Calculated properties

When the transition state of the gas-phase protolysis Al(C2H5)2(OH) + H2O → Al(C2H5)(OH)2 + C2H6 (singlet path) is calculated with ωB97X-D3(BJ), the distance between the H and C atoms of the bond being made is 1.51 Å and the H–C Mayer bond order (forming bond) is 0.31.

We ran ωB97X-D3(BJ) on the transition state of the gas-phase silylation Ir(cod)Cp + SiH4 → Ir(SiH3)(cod) + CpH (singlet path, step 1 of 2; cod: 1,5-cyclooctadiene) and found that its separation of the hydrogen and carbon atoms between which the reaction forms a bond is 2.56 Å and its bond order (Mayer) of the H–C bond formed on going from reactants to products is 0.00.

When the transition state of the gas-phase silylation MoCp2Cl2 + SiH4 → Mo(SiH3)CpCl2 + CpH (singlet path) is calculated with ωB97X-D3(BJ), the distance between the H and C atoms of the bond being made is 1.43 Å and the H–C Mayer bond order (forming bond) is 0.30.